crystal, symmetry, system, method, remark, result
Co6Ru, R-3m, -, r²SCAN, doubtful, formation energy 0.07 eV/atom
CaMo6S8, R-3, "Te substituting for S (next to 1 Ca and 3 Mo), 1 in 16", r²SCAN, -, substitution energy 1.53 eV
VPd2, Immm, "(100) surface, 9.4 Å film", MEAM (force field), -, surface energy 2.23 J/m2
stannite Cu2HgSnTe4, -, "substitutional nickel on the tin site (Ni_Sn), site fraction 1/4", r2SCAN+rVV10, "doubtful: the moment doesn't fit the electron count, so bands are partly filled on this k-mesh", net spin moment of the cell 1.739 μB; largest spin moment on one atom 0.784 μB
CaYSeS, R3m, "(11-20) surface, 7.9 Å film", TM, -, density of states within about 0.2 eV of the Fermi level 0.637 states/eV per atom
In3La9O2, P-3m1, "neutral indium self-interstitial (In_i), supercell of 28 atoms", r²SCAN, -, largest shift of a host atom 0.896 Å
CuGaMn, P63/mmc, "substitutional gold on the copper site (Au_Cu), site fraction 1/12", PET-OMat-S (machine-learned potential), -, substitution energy 0.08 eV
HfIn2MgO6, R3, "neutral interstitial hydrogen (H_i), 40-atom supercell, referenced to the pure elements", optB86b-vdW, doubtful: it includes the strain energy of another functional's geometry, formation energy 1.48 eV
Cd3Se4TeZn2, Cm, -, r²SCAN, -, formation energy -0.73 eV/atom
FeIO6Sr (11-20) surface, P312, thickness t = 10.4 Å, r²SCAN, not the ground state, electron affinity 5.14 eV
Al2Ti2GeO9, C2/m, "H substituting for O (site 3 of 7), 1 in 18", HSE06, -, substitution energy 3.23 eV
Hf2Se6Sn, -, "neutral hafnium-on-tin antisite defect (Hf_Sn) in a sheet, supercell of 36 atoms", GGA-PBEsol, -, ionization potential 5.68 eV
lithium aluminum disulfide (LiAlS2), I-42d, -, revTPSS, -, hole mass (harmonic mean over directions) 0.734 m_e
ytterbium rhodium silicide (YbRh2Si2), I4/mmm, "substitutional iron on the rhodium site (Fe_Rh), site fraction 1/10", GGA-PBEsol, doubtful, density of states within about 0.4 eV of the Fermi level 2.531 states/eV per atom
Bi2Rh (0 1 0) surface, P21/c, thickness t = 6.8 Å, r²SCAN, -, mean distance to the nearest neighbour 2.653 Å; distance between the film's outermost nuclei 5.324 Å; shortest distance between two atoms 2.622 Å
Al3As5BIn (11-20) surface, R3m, thickness t = 7.9 Å, r²SCAN, -, computed smallest direct gap 1.398 eV
MgN2V, R-3m, -, SCAN+rVV10, doubtful: it includes the strain energy of another functional's geometry, formation energy -1.28 eV/atom
AlMnRuTi (1 1 0) surface, F-43m, thickness t = 4.2 Å, PBEsol+SOC, doubtful, "density of states within about 0.2 eV of the Fermi level 0.700 states/eV per atom; largest spin moment on one atom 2.893 μB; largest orbital moment on one atom, in size 0.023 μB"
CaC2-type cerium dicarbide (1 1 0) surface, -, thickness t = 15.7 Å, r²SCAN, -, mean distance to the nearest neighbour 1.703 Å; distance between the film's outermost nuclei 13.41 Å; shortest distance between two atoms 1.291 Å
Ca3LaPt8, P1, "neutral missing calcium atom (v_Ca) (next to 3 Ca, 1 La and 12 Pt), 36-atom supercell, referenced to the pure elements", GGA-PBEsol, -, formation energy 2.42 eV
O4TaTi (0 1 0) surface, P2/c, thickness t = 16.9 Å, r2SCAN+D3(BJ)-ATM, -, computed band gap 0.00 eV
calcium hexafluoroplatinate (CaPtF6), R-3, "substitutional lutetium on the calcium site (Lu_Ca), site fraction 1/4", r²SCAN, -, mean distance from the doped site to its 6 nearest neighbours 2.138 Å; change in volume per atom 0.696 %
MnPtS4, P2/m, -, LDA, -, magnetic moment 0.49 μB/atom
Co2IrMn3Si6, C2/m, -, optB88-vdW, -, computed band gap 0.00 eV